TaWSe₄ (P2/m, monoclinic) was studied in r2SCAN+rVV10, where its calculated band gap equals 0.00 eV.
Nb2As3 (C2/m) was studied in rSCAN, where its volume equals 19.5 A^3/atom.